r2SCAN+rVV10 predicts that an unsupported (001) nanosheet comprising 6 cationic layers of orthorhombic Pca21-HfO2 (polar axis c, 1×2 cell, with 2 × (OH⁻ added on the positive face and H⁺ added on the negative face), doped with 1 Ce for Hf per 52 Å² cell, dopants in the middle layers) (remark: not checked against measurements; includes a lasting rearrangement of the host) has a solution energy (taking up fluorite CeO2 and giving off monoclinic HfO2) of 0.532 eV per Ce.